Computed values

| Compound | Space group | Case | Theory | Work function [eV] |
|---|---|---|---|---|
| Zr$_{2}$TiZn$_{3}$ | - | slab model of the (101) surface, about 12 Å thick ({310} on the underlying cubic axes) | r2SCAN meta-GGA | 3.94 |
| (110)-oriented YAgCu surface | I4mm | 7.5 Å film | DFT (PBEsol) | 3.55 |
| (11-20)-oriented Sc$_{2}$BiS surface | R-3m | 7.6 Å film | rev-vdW-DF2 | 4.04 |
| (100)-oriented Ni$_{5}$Ge surface | C2/m | 14.7 Å film | r2SCAN+rVV10 | 4.46 |